Computed values

- rhombohedral BaCaPdAg intermetallic in R3m: r²SCAN ratio of absorption cross-section to particle volume for a small sphere suspended in water at wavelengths of 400 to 700 nm 33 μm²/μm³, ratio of absorption cross-section to particle volume for a small sphere suspended in water at wavelengths of 700 to 1350 nm 6.6 μm²/μm³
- orthorhombic CrNiIr2 intermetallic in Pmmm: r²SCAN Cr 3d partial density of states at the Fermi level per eV per Cr atom 0.88, Ni 3d partial density of states at the Fermi level per eV per Ni atom 1.28, Ir 5d partial density of states at the Fermi level per eV per Ir atom 0.90
- orthorhombic titanium ruthenium oxide TiRu7O16 in Immm: r²SCAN magnetic moment per atom 0.1 μB per atom
- tetragonal iron palladium telluride Fe4Pd15Te in P4/mmm: r²SCAN ΔH_f -0.2 eV per atom
- tetragonal Cd2SiS4 in I-42m: r²SCAN+rVV10 hull distance 7 meV atom⁻¹, cohesive energy of the solid 3.61 eV per atom, crystallographic density D_x 3.73 g/cm3
- K2NpPuO6 in Fm-3m: r²SCAN magnitude of the Np spin magnetic moment with spin-orbit coupling 0.99 μB, magnitude of the Pu spin magnetic moment with spin-orbit coupling 3.28 μB
- orthorhombic BaMg2Ag3 intermetallic in Cmcm: r²SCAN ε_2 at 3 eV excluding the intraband (Drude) term 4.5, ε_2 at 5 eV excluding the intraband (Drude) term 3.4
- tetragonal calcium ruthenium phosphide CaRu2P2 in I4/mmm: r²SCAN bare intraband plasma frequency ħω_p 4.20 eV, minimum Drude plasma frequency over polarization directions 3.85 eV, lowest volume plasmon energy E_p 20.27 eV, solar absorptivity of the opaque material 52 %, daylight transmittance of a 10 nm film 29 %, spectral extent of optical hyperbolicity 0.00 eV
- tetragonal cesium potassium cadmium bromide Cs2KCd2Br7 in I4/mmm: r²SCAN+rVV10 in-plane (ab) hole effective mass 2.2 m0
- tetragonal ScZrCu intermetallic in I4mm: r²SCAN ΔH_f -0.1 eV per atom
- orthorhombic La12Co5In intermetallic in Immm: r²SCAN DOS at E_F 0.65 per eV per atom
- NaLiGaI3 in P21/m: r²SCAN+rVV10 average volume of sodium atoms by Bader partitioning 11.2 Å^3, average volume of lithium atoms by Bader partitioning 4.0 Å^3, average volume of gallium atoms by Bader partitioning 24.9 Å^3, average volume of iodine atoms by Bader partitioning 53.9 Å^3